## amorphous In-Ga-Zn oxide (In:Ga:Zn = 2:1:1), Ga atom (bonded to 4 O; 3.12 Å from the defect) at interstitial H (charge -1; as H on metal; nearest metals In at 1.8 Å, In at 2.1 Å, In at 2.8 Å, Ga at 3.1 Å and In at 3.2 Å)
HSE06 on r²SCAN geometries results
remark: such values missed their lab check; a learned potential made the glass; usually not the lowest form at this charge
⁷¹Ga quadrupole coupling constant (C_Q): 16.3 MHz

## amorphous Ga-Zn oxide (Ga:Zn = 2:1), Ga atom (bonded to 4 O at 1.83 to 1.87 Å), defect-free, quenched sample 7
HSE06 on r²SCAN geometries results
remark: such values missed their lab check; a learned potential made the glass
⁷¹Ga quadrupole coupling constant (C_Q): -13.6 MHz